[r²SCAN] rhombohedral Ga₂BaGeO₆ (R3), R3 configuration, 67% heteroatomic pairs: E_rel (reference: R3̄ ordering, 67% unlike pairs) = 3.801 meV/atom
[GGA-PBEsol] rhombohedral GaInSc₂O₆ (R3̄), R3̄ configuration, 33% heteroatomic pairs: E_rel (reference: R3̄ ordering, 67% unlike pairs) = -15.64 meV/atom
[rev-vdW-DF2] Ag2TeCl6 (R-3), R-3 order with 33% unlike pairs (remark: doubtful: a label or description may not fit the structure that was computed): E_rel (reference: R3̄ ordering, 67% unlike pairs) = 19.25 meV/atom